Simulation summary

When R-Nb2O5 (uniaxial ε_[010] = +1.5%, ε⊥ = 0) is calculated with DFT-PBEsol, the uniaxial stress, positive in tension is 4.623 GPa. We ran DFT-PBEsol on PbCd2S3 (No. 9) (uniaxial ε_[010] = -3.6%, ε⊥ = 0) and found that its uniaxial stress, positive in tension is -2.689 GPa. We ran DFT-PBEsol on In2Ga3N5 (No. 5) (ε_[010] = -1%, uniaxial) (remark: doubtful) and found that its uniaxial stress, positive in tension is -1.374 GPa. When β-Si3N4 (P63/m) (+3% uniaxial strain along [0001]) is calculated with DFT-PBEsol, the uniaxial stress, positive in tension is 13.65 GPa. When OsSbS (No. 14) (ε_[100] = +4.5%, uniaxial) is calculated with DFT-PBEsol, the uniaxial stress, positive in tension is 10.22 GPa. When KLaSn2O6 (P4/mmm) (+2% uniaxial strain along [001], other dimensions held) is calculated with DFT-PBEsol, the uniaxial stress, positive in tension is 5.436 GPa. We ran DFT-PBEsol on PdPb4 (Ccce) (+1% uniaxial strain along [010]) and found that its uniaxial stress, positive in tension is 0.419 GPa. We ran DFT-PBEsol on InCuO (No. 13) (ε_[100] = +4.5%, uniaxial) (remark: doubtful) and found that its uniaxial stress, positive in tension is 0.916 GPa. We ran DFT-PBEsol on AuCu6 (No. 166) (ε_[0001] = -1.5%, uniaxial) (remark: doubtful) and found that its uniaxial stress, positive in tension is -2.829 GPa. We ran GFN1-xTB (tight binding) on In2Ga2AlAs5 (No. 8) (ε_[001] = +1%, uniaxial) and found that its uniaxial stress, positive in tension is 0.452 GPa. We ran DFT-PBEsol on HfGe2SiO8 (No. 65) (ε_[010] = +2.4%, uniaxial) and found that its uniaxial stress, positive in tension is 10.32 GPa. When WMo3Te8 (No. 44) (ε_[001] = +3.6%, uniaxial) is calculated with rev-vdW-DF2, the uniaxial stress, positive in tension is 3.847 GPa. When PdAuSn4Sb4 (No. 21) (uniaxial ε_[010] = +2.4%, ε⊥ = 0) is calculated with DFT-PBE, the uniaxial stress, positive in tension is 1.897 GPa. We ran DFT-PBE on GeSi2N4 (No. 9) (uniaxial ε_[100] = +1.6%, ε⊥ = 0) and found that its uniaxial stress, positive in tension is 5.297 GPa. When MnNi (No. 38) (ε_[010] = +3%, uniaxial) is calculated with DFT-PBEsol (remark: doubtful), the uniaxial stress, positive in tension is 3.973 GPa. We ran DFT-PBE on K4Sb2O5 (Amm2) (-3.6% uniaxial strain along [001]) and found that its uniaxial stress, positive in tension is -1.362 GPa. We ran DFT-PBE on TiCoNiSi6 (No. 107) (ε_[100] = +3%, uniaxial) and found that its uniaxial stress, positive in tension is 4.419 GPa. When TaNi3Cu3Ga (No. 47) (ε_[100] = -0.8%, uniaxial) is calculated with DFT-PBEsol (remark: doubtful), the uniaxial stress, positive in tension is -0.254 GPa. We ran DFT-PBEsol on AuCuSn2 (P-3m1) (+1.2% uniaxial strain along [0001]) (remark: doubtful) and found that its uniaxial stress, positive in tension is 1.560 GPa. We ran DFT-r2SCAN on HfWO4 (No. 65) (ε_[001] = -3%, uniaxial) (remark: doubtful) and found that its uniaxial stress, positive in tension is -6.425 GPa. We ran DFT-PBEsol on LaCu2Si2 (I4/mmm) (+1.5% uniaxial strain along [110]) (remark: doubtful) and found that its uniaxial stress, positive in tension is 2.102 GPa. When WMoO6 (No. 74) (ε_[010] = +1.5%, uniaxial) is calculated with DFT-r2SCAN, the uniaxial stress, positive in tension is 6.871 GPa. We ran DFT-PBE on TiCuAl2 (No. 44) (uniaxial ε_[010] = +4.5%, ε⊥ = 0) (remark: doubtful) and found that its uniaxial stress, positive in tension is 8.690 GPa. We ran DFT-PBEsol on LiLaBi2 (No. 129) (ε_[110] = -1.5%, uniaxial) and found that its uniaxial stress, positive in tension is -0.973 GPa. We ran DFT-PBE on BaSrBi6 (No. 123) (ε_[100] = -2%, uniaxial) and found that its uniaxial stress, positive in tension is -0.314 GPa. We ran DFT-PBEsol on ScInN2 (No. 166) (ε_[1-100] = +4.5%, uniaxial) and found that its uniaxial stress, positive in tension is 12.51 GPa. When Na2LaNdO4 (No. 119) (ε_[110] = +3%, uniaxial) is calculated with DFT-PBEsol (remark: doubtful: the cell may not be fully relaxed), the uniaxial stress, positive in tension is 3.247 GPa. When TiGeSiO6 (No. 3) (uniaxial ε_[010] = -3%, ε⊥ = 0) is calculated with DFT-r2SCAN, the uniaxial stress, positive in tension is -4.377 GPa. We ran DFT-PBEsol on Pb4SSe3 (P4/mmm) (-4.5% uniaxial strain along [001]) and found that its uniaxial stress, positive in tension is -8.056 GPa. When zinc-blende ZnS (F-43m) (-2% uniaxial strain along [111]) is calculated with DFT (LDA) (remark: doubtful), the uniaxial stress, positive in tension is -2.679 GPa. We ran DFT-PBEsol on CdZnSnO4 (No. 74) (uniaxial ε_[100] = -4.5%, ε⊥ = 0) and found that its uniaxial stress, positive in tension is -8.859 GPa. When CuIn3As2Se2 (No. 115) (uniaxial ε_[110] = +3%, ε⊥ = 0) is calculated with DFT-PBEsol (remark: doubtful), the uniaxial stress, positive in tension is 2.258 GPa.